formula; space group; theory; result
In2ZnHf6; P-62m, no. 189; DFT (r2SCAN); "plasma frequency 3.87 eV; rms Fermi velocity 4.11 ×10⁵ m/s; resistivity times mean free path 14.0 ×10⁻¹⁶ Ω m²; lowest plasma frequency 1.68 eV; highest plasma frequency 6.27 eV; resistivity times mean free path along best axis 5.50 ×10⁻¹⁶ Ω m²"
Cs2Cu2CdBr6; C2/m; r2SCAN+rVV10; "electron density of states mass 0.25 m_e; effective density of conduction states at 300 K 3.1e+18 per cm³; distance to the next conduction band 2.75 eV; hole mass 2.1 m_e; hole density of states mass 3.5 m_e; effective density of valence states at 300 K 1.6e+20 per cm³"
Cd4Au2Ag; R-3m, no. 166; DFT (r2SCAN); states at the Fermi level 0.29 per eV per atom
defect chalcopyrite Ga2ZnSe4; -; DFT (r2SCAN); "bulk over shear modulus 1.61; longitudinal sound speed 3.99 km/s; transverse sound speed 2.33 km/s; mean sound speed 2.58 km/s; Debye temperature 266 K; minimum lattice thermal conductivity 0.57 W/(m K)"
ZrPbO3; Cm, no. 8; DFT (r2SCAN); "electron density of states mass 0.39 m_e; effective density of conduction states at 300 K 6.2e+18 per cm³; distance to the next conduction band 0.41 eV; hole mass 0.77 m_e; hole density of states mass 0.85 m_e; effective density of valence states at 300 K 2e+19 per cm³"
Cd4SF6; P42/nmc, no. 137; DFT (r2SCAN); "hole mass (in the ab plane) 2.6 m_e; hole mass (along c) 26 m_e"
Ag2Rh2La3Ge4; Immm, no. 71; DFT (r2SCAN); states at the Fermi level 0.59 per eV per atom
Ir3NiTi4; I4/mmm, no. 139; DFT (r2SCAN); formation energy -0.79 eV/atom
Rh4NbMg3; Pmmm, no. 47; DFT (r2SCAN); "permittivity at 633 nm (ε1) 1.8; permittivity at 633 nm (ε2) 25"
C5H8N4O3; P21, no. 4; r2SCAN+rVV10; elastic constant (C46) 0.9 GPa
BaSr2MnO5; I4/mcm; r2SCAN+U shifted to the HSE06 gap; "onset of direct absorption at 1 per μm 2.77 eV; calculated onset above band gap 0.06 eV; onset of direct absorption at 10 per μm 2.93 eV; direct absorption at 589 nm 0.00 per μm; efficiency of an ideal solar cell 0.5 μm thick by direct absorption 7.2 %"
ZnMg2La8; C2/m, no. 12; DFT (r2SCAN); "shear modulus 16.0 GPa; Young's modulus 41.1 GPa; Poisson ratio 0.28; density 5.53 g/cm³; hydrostatic bulk modulus 31.8 GPa; universal anisotropy index 1.4"
Cu2YGdO2Te2; P4mm, no. 99; DFT (r2SCAN); "mean Bader basin volume (Gd) 15.9 Å³; mean Bader basin volume (Y) 14.0 Å³; mean Bader basin volume (Cu) 14.2 Å³; mean Bader basin volume (O) 13.1 Å³; mean Bader basin volume (Te) 32.9 Å³"
ZrPb3F10; Cmcm, no. 63; DFT (r2SCAN); "electron density of states mass 1.8 m_e; effective density of conduction states at 300 K 6.1e+19 per cm³; distance to the next conduction band 0.25 eV; hole mass 8.7 m_e; hole density of states mass 14 m_e; effective density of valence states at 300 K 1.3e+21 per cm³"
PtPdTe3; R-3m, no. 166; r2SCAN+rVV10; "absorption of a small sphere in water (400 to 700 nm) 18 μm²/μm³; absorption of a small sphere in water (700 to 1350 nm) 3.5 μm²/μm³"
Zr4AlSi; I422; DFT (r2SCAN); "colour CIELAB (L*) 76; colour CIELAB (a*) 0.00; colour CIELAB (b*) -1; colour CIELAB (C*) 1"